At the r2SCAN+rVV10 level, amorphous La50Si50 oxynitride with 46% N (remark: a learned potential made the glass) shows a density of 4.940 g/cm³, a Young's modulus of 99.2 GPa, a mean coordination of the cations of 5.47, a mean bond length of 2.245 Å and a formation energy of -2.49 eV/atom.